Computed values

## (101)-oriented alpha-cristobalite SiO₂ with a silanol number of 4.9 OH/nm2 (all single silanols), reaction Ga-O-H* + ZnEt2 → Ga-O-ZnEt* + C2H6 (next cycle's ligand exchange; following O-H* + GaMe3 → O-GaMe2* + CH4 and then O-GaMe2* + H2O → O-GaMe(OH)* + CH4 and then O-GaMe(OH)* + H2O → O-Ga(OH)2* + CH4; the grafted Ga is bonded to one O and one OH of the surface), 1.63 nm² supercell
transition-state theory on HSE06-D3(BJ)//r²SCAN+rVV10 results
remark: r2SCAN+rVV10 missed its lab check on barriers; the starting surface has a lower form
log10 of the first-order rate constant in s⁻¹ for barrier crossing from the adsorbed state at 300 °C: 5.4
log10 of the first-order rate constant in s⁻¹ for barrier crossing from the adsorbed state at 400 °C: 6.5